Li<sub>6</sub>LaAs<sub>3</sub> (space group R-3m, #166) by DFT-r2SCAN => cell volume per atom 17.3 Å³/atom
Co<sub>10</sub>Be<sub>11</sub>Al<sub>5</sub> (space group P4/mmm, #123) by DFT-PBEsol => modulus of elasticity in shear 127 GPa, Young modulus 309 GPa
wurtzite LiF by DFT-HSE06 => calculated band-gap energy 10.02 eV [experiment: LiF (Fm-3m): band gap = 13.6 eV (direct)]
YCu<sub>6</sub>O<sub>8</sub> (space group Fm-3m, #225) by r2SCAN+U, by a search for non-collinear orders => net magnetic moment (non-collinear calculation) 1.02 μB per formula unit
TiSi<sub>2</sub>N<sub>4</sub> (space group P2<sub>1</sub>/m, #11) by DFT-r2SCAN => density 3.30 g/cm^3, ΔE vs. competing phases 123 meV/atom, E<sub>coh</sub> 6.04 eV per atom
Sr<sub>2</sub>Y<sub>2</sub>Se<sub>5</sub> (space group P4/mmm, #123) by DFT-r2SCAN => ΔH<sub>f</sub> -2.00 eV per atom
CsAgFeCrV<sub>2</sub>O<sub>9</sub> (space group P2<sub>1</sub>/m, #11) by DFT-r2SCAN => ΔH<sub>f</sub> -2.14 eV per atom
LaHf<sub>3</sub>As<sub>4</sub> (space group P-3m1, #164) by r2SCAN+rVV10 => density 9.30 g/cm^3, ΔE vs. competing phases 84 meV/atom, E<sub>coh</sub> 5.82 eV per atom, D(E<sub>F</sub>) 0.32 per eV per atom
MgBeZrSiN<sub>4</sub> (space group Pc, #7) by DFT-r2SCAN => ΔH<sub>f</sub> -1.35 eV per atom
Zr5O3 (space group C2/c) by DFT-r2SCAN => calculated band-gap energy 0.00 eV
YCoHfN<sub>3</sub> (space group Pnma, #62) by DFT-r2SCAN => density 8.25 g/cm^3, ΔE vs. competing phases 169 meV/atom, E<sub>coh</sub> 6.15 eV per atom
CrO (space group P4<sub>2</sub>/mmc, #131) by DFT-HSE06 => calculated smallest direct band-gap energy E<sub>g</sub>,dir 2.81 eV, density 4.82 g/cm^3
Sr<sub>7</sub>Al<sub>2</sub>Ti<sub>4</sub>V<sub>2</sub>As<sub>2</sub>O<sub>17</sub> (space group I4/mmm, #139) by DFT-r2SCAN => ΔH<sub>f</sub> -3.01 eV per atom
Hf<sub>4</sub>VC<sub>3</sub>P<sub>2</sub> (space group P-3m1, #164) by DFT-r2SCAN => ΔH<sub>f</sub> -1.11 eV per atom
Sr<sub>2</sub>Mg<sub>3</sub>ZnP<sub>4</sub> (space group P3m1, #156), (11-20) surface plane by DFT-r2SCAN => surface energy per unit area 0.90 J m⁻²
zircon-type ZrSiO<sub>4</sub> by AFQMC on the volume (against r2SCAN) => auxiliary-field quantum Monte Carlo correction to the volume -0.9 %
Li22PdTe12 (space group P-4m2) by DFT-r2SCAN => density 3.64 g/cm^3, ΔE vs. competing phases 38 meV/atom, E<sub>coh</sub> 3.00 eV per atom, D(E<sub>F</sub>) 0.08 per eV per atom
BiFe<sub>2</sub>SbO<sub>6</sub> (space group R3, #146) by r2SCAN+U => density 6.95 g/cm^3, ΔE vs. competing phases 65 meV/atom
BaPd<sub>3</sub>Si<sub>5</sub> (space group C2, #5) by DFT-r2SCAN => ΔH<sub>f</sub> -0.49 eV per atom
SrScO (space group P-1) by DFT-r2SCAN => cell volume per atom 26.8 Å³/atom
Mn3CoNi2 (space group C2/m) by DFT-r2SCAN => density 7.80 g/cm^3, ΔE vs. competing phases 245 meV/atom, E<sub>coh</sub> 3.99 eV per atom, D(E<sub>F</sub>) 0.44 per eV per atom
CuNbO4 (space group Pbcm) by DFT-r2SCAN => density 5.17 g/cm^3, ΔE vs. competing phases 3 meV/atom, E<sub>coh</sub> 5.56 eV per atom
ScZnPS (space group P3m1, #156) by r2SCAN+rVV10 => cell volume per atom 19.1 Å³/atom
TaO<sub>2</sub>(NO<sub>3</sub>) (space group P-1, #2) by r2SCAN+rVV10 => density 5.48 g/cm^3, ΔE vs. competing phases 20 meV/atom, E<sub>coh</sub> 5.56 eV per atom